ordered AlAs0.2Sb0.8 [#160], at 3 GPa / hybrid DFT (HSE06) / lowest optical phonon at the zone centre (negative if imaginary) 39.82 cm⁻¹
Be2CdZn2S5 [R3m], +1% biaxial strain in the (11-20) plane / DFT (PBEsol) / lowest optical phonon at the zone centre (negative if imaginary) 43.33 cm⁻¹